formula & space group & system & theory & remark & result \\
\hline
Pd$_{10}$Mn & C2/m & - & DFT (PBEsol) & - & cell length a 13.94 angstrom; cell length b 3.866 angstrom; c 6.116 angstrom; crystallographic density D$_{x}$ 11.69 g/cm3; mean NN distance 2.705 angstrom; ∠(a, c) of the conventional cell 105.3 degrees \\
AlCuPt$_{2}$ & I4/mmm & neutral vacant Pt site, 32-atom cell, from the pure elements & r2SCAN+SOC & doubtful: it includes the strain energy of another functional's geometry & defect formation energy 1.9 eV \\
Ti$_{2}$As(001) surface & Pnma & 8.1 Å film & HSE06 hybrid DFT & - & calculated E$_{gap}$ 0.0 eV \\
InSbGeTe$_{4}$ & R3m & atomically thin sheet, 1 layer & r2SCAN meta-GGA & doubtful: it includes the strain energy of another functional's geometry & E$_{f}$ -0.2 eV atom⁻¹ \\
AlCu$_{6}$Y$_{2}$ & P$\bar{3}$m1 & - & DFT (PBEsol) & - & volume per atom 16 Å³ per atom \\
ZrCuScSe$_{4}$ & Imma & neutral vacant Se site (next to 1 Cu, 2 Sc and 1 Zr), 28-atom cell & DFT (PBEsol) & - & calculated energy gap between occupied and unoccupied states 0.000 eV \\
Hf$_{3}$Co$_{2}$Si$_{4}$ & C2/m & - & DFT-LDA & doubtful: it includes the strain energy of another functional's geometry & E$_{f}$ -0.9 eV atom⁻¹ \\
scrutinyite-type tin dioxide & - & Lu substituting for Sn, 1 in 8 & r2SCAN+rVV10 & - & total magnetic moment per cell 1 μ_B; maximum local spin moment 0.172 μ_B \\